Calculated properties

With rev-vdW-DF2, we obtain for cyclic C(CHCH₂)CHCHCHCHCH adsorbed on the Mo(110) surface a shortest bond from adsorbate C to surface Mo of 2.18 Å and a longest C-C bond length within the adsorbate of 1.48 Å.